Computed values

| formula | system | method | remark | ground-state-site segregation energy from an interstitial site in bulk TaN (negative if energetically favourable) [eV] |
|---|---|---|---|---|
| Cu in an interstitial site at the (10$\bar{1}$2) twin boundary of WC-structured TaN | A = 0.69 nm² per solute | DFT-r2SCAN | not checked against measurements | -5.35 |